Simulation summary

| compound | method | remark | result |
|---|---|---|---|
| NbRu(101) (P4/mmm)/ZnS(110) (F-43m) stack | r²SCAN+rVV10 with HSE06 band edges | this method failed a lab check: a barrier's change between two metals on one substrate | electron injection barrier 0.880 eV; hole injection barrier 2.52 eV |
| film of NaBr(100) (Fm-3m) on Rh2S3(100) (Pbcn) | r²SCAN+rVV10 with HSE06 band edges | - | valence band step from the substrate to the film -2.69 eV; conduction band step from the substrate to the film 1.50 eV |